As measured, Pb2Pd (I4/mcm) has a = 6.849, c = 5.833 Å (CuAl2 type, X-ray diffraction). Within DFT-PBE, Pb2Pd (space group I4/mcm, No. 140) is found to have an a-axis lattice constant of 7.020 angstrom, a cell parameter along the c axis of 5.938 angstrom, a mass per unit volume of 11.82 g/cm³, a mean distance to the closest neighbouring atom of 3.002 angstrom and a minimum nearest-neighbour distance of 2.969 angstrom.